DFT results

Calculations on a C atom (in C9H17N2Zr; bonded to H, 2 C and Zr; one of 5 alike) of the adsorbed product of the step O-H* + ZrCp(NMe2)3 → O-Zr(C5H5)(NMe2)2* + HNMe2 on hydroxylated (-111) surface of monoclinic HfO₂ (2.3 terminal OH/nm², 2.3 bridging OH/nm², 2.3 H₂O/nm²) (surface coverage 0.76 nm⁻²) with HSE06 ΔSCF on r2SCAN+rVV10 geometries (remark: its lab check passed, but had no case like this; the product may have lower forms) yield a C 1s binding energy (referenced to the vacuum level of the adsorbate-free surface, calibrated to one measured line) of 289.45 eV. Calculations on the reaction Al(C2H5)F2* → Al(C2H5)F* + F* on Al-terminated NiAl(100) with rev-vdW-DF2 (remark: this method missed its lab check) yield a transition-state energy relative to the adsorbed reactant of 0.42 eV and a transition-state energy relative to the gas-phase reactant of -2.14 eV.